{"formula": "polar orthorhombic HfO2", "sg": "Pca2_1", "case": "tantalum–scandium complex (TaHf–ScHf)", "xc": "HSE06", "remark": "some electrons of Sc_Hf–Ta_Hf(-6) may be the host's own; Sc_Hf–Ta_Hf(-6) may not be converged", "total magnetisation (charge state -6) [Bohr magnetons]": 0}
{"formula": "GaN", "case": "scandium–manganese complex (ScGa–MnGa)", "xc": "HSE06", "total magnetisation (charge state +2) [Bohr magnetons]": 2, "total magnetisation (charge state +1) [Bohr magnetons]": 3, "total magnetisation (charge state 0) [Bohr magnetons]": 4, "total magnetisation (charge state -1) [Bohr magnetons]": 5}